First-principles data

Task: estimate the PBEsol result for Sc2In2GaN5 (R-3m).
Answer: bulk elastic modulus 200 GPa

Q: What does PBEsol give for Ta2TiAlN2 (P4/nmm)?
A: The bulk elastic modulus is 199 GPa.

Q: What does PBEsol give for SrCo2Sn2 (I4/mmm)?
A: The bulk elastic modulus is 78 GPa.

Task: estimate the PBEsol result for Zn3ZrTi2N6 (P31m).
Answer: bulk elastic modulus 197 GPa

Q: What does PBEsol give for Ca4Ni3PtGa2 (Cm)?
A: The bulk elastic modulus is 71 GPa.

Task: estimate the PET-OMAD-S (machine-learned potential) result for BaIn2P2 (R-3m).
Answer: bulk elastic modulus 50 GPa

Task: estimate the PBEsol result for Hf4VRu (P4/mmm) (remark: not the ground state).
Answer: bulk elastic modulus 129 GPa

Q: What does PBEsol give for ScSi (Pnma)?
A: The bulk elastic modulus is 109 GPa.

Q: What does PET-OMAD-S (machine-learned potential) give for GaBAsSb (Pmm2)?
A: The bulk elastic modulus is 79 GPa.

Q: What does HSE06 give for Ta3W2Ni (P4/mmm)?
A: The bulk elastic modulus is 241 GPa.

Q: What does PBEsol give for ZnPbBiSb (Cc)?
A: The bulk elastic modulus is 38 GPa.

Q: What does PBEsol give for CaNbOsGa (F-43m)?
A: The bulk elastic modulus is 155 GPa.